1. the reaction AlH(CH3)2* + CuI* → AlH(CH3)2I* + Cu* on Al-terminated θ-CuAl2(001): rev-vdW-DF2 (remark: the surface itself rearranges) Cu-I distance in the transition state (breaking bond) 3.37 Å, Al-I distance in the transition state (forming bond) 3.10 Å, magnitude of the transition state's imaginary frequency (rigid slab) 21 cm-1, net Bader charge on the adsorbate in the transition state -1.94 e, zero-point correction to the forward barrier 0.01 eV
2. orthorhombic BIrPd (Fdd2), r²SCAN meta-GGA geometry, axes labelled b, a, c from longest to shortest: r2SCAN + spin-orbit coupling + Boltzmann transport with a constant relaxation time (remark: the same calculation in r2SCAN missed its lab check on Hall coefficients for a constant mean free path) ordinary weak-field Hall coefficient at 295 K (negative if electron-like) (field along a) -3.84 ×10⁻¹⁰ m³/C, ordinary weak-field Hall coefficient at 295 K (negative if electron-like) (field along b) -0.909 ×10⁻¹⁰ m³/C, ordinary weak-field Hall coefficient at 295 K (negative if electron-like) (field along c) 3.27 ×10⁻¹⁰ m³/C, ordinary weak-field Hall coefficient at 295 K (negative if electron-like) (averaged over directions) -0.494 ×10⁻¹⁰ m³/C
3. amorphous Si3N4 with 4.3 NH2 and 4.3 NH per nm², C atom (in C9H10O2Ru; bonded to H, 2 C and Ru; one of 5 alike) of reacted RuCpEt(CO)2 (inserted into a surface Si-N bond), coverage 0.86 per nm²: r2SCAN on r2SCAN+rVV10 geometries (remark: one small patch, and a learned potential made the glass; the surface is metastable, as it has a lower form; other products may be lower) Bader charge of C (ground state) -0.22 e, Bader charge of C (with the core hole, counting its charge) -1.25 e, adsorbate's gain of Bader electrons with the core hole (which overstates the charge transfer) 0.13, range of the initial-state C 1s shifts over the like atoms (highest less lowest) 0.19 eV
4. clean (110) surface of tungsten, Cl atom (bonded to 3 W of the surface) of reacted HfCp2Cl2 (split into C10H9ClHf (on W), H (on W) and Cl (on W)), adsorption density 0.88 nm⁻²: r2SCAN ΔSCF on r2SCAN+rVV10 geometries (remark: not checked against measurements; other products may be lower) core-level Cl 2p3/2 binding-energy shift (relative to Cl bonded to Hf in gaseous HfCp2Cl2, after adding the adsorbate-free surface's work function) 0.45 eV, initial-state part of the Cl 2p3/2 shift (relative to Cl bonded to Hf in gaseous HfCp2Cl2, after adding the adsorbate-free surface's work function) 3.18 eV, final-state (screening) part of the Cl 2p3/2 shift (relative to Cl bonded to Hf in gaseous HfCp2Cl2, after adding the adsorbate-free surface's work function) -2.73 eV
5. 4H-CSi (P6<sub>3</sub>mc), vacancy-assisted diffusion of substitutional boron on silicon sites, path: the lowest for long-range travel within one plane, charge 0: DD-r2SCAN (remark: not checked against measurements) migration barrier 6.65 eV
6. isolated system of two neutral gallium atoms, lowest-energy state found, classical scattering from the repulsive branch, as a function of c.m. collision energy: scalar-relativistic LDA (remark: not checked against measurements) momentum-transfer cross section (at 100 eV) 3.62 Å², momentum-transfer cross section (at 300 eV) 2.32 Å², momentum-transfer cross section (at 1000 eV) 1.27 Å², momentum-transfer cross section (at 3000 eV) 0.644 Å²
7. gas-phase reaction GeBr4 + H2O → GeBr3(OH) + HBr: PBE0-D3(BJ) (remark: not checked against measurements; the barrier from the reactants' complex may be much higher) activation enthalpy at 298 K (one step, from separated reactants) 90.4 kJ/mol, activation entropy at 298 K and 1 bar (one step, from separated reactants) -137 J/(mol K)
8. hydroxylated m-ZrO<sub>2</sub>(-111) at a bridging OH coverage of 4.5 nm⁻², Cl atom (in ClF; bonded to F, and to 2 O of the surface) of reacted ClF3 (split into ClF (on O) and 2 × F (on Zr)), adsorption density 0.75 nm⁻²: HSE06 ΔSCF on r2SCAN+rVV10 geometries (remark: not checked against measurements; other products may be lower; less sure, as electrons probably drifted into a level that the hole pulls down) core-level Cl 2p3/2 binding-energy shift (relative to Cl bonded to 3 F in gaseous ClF3) -4.66 eV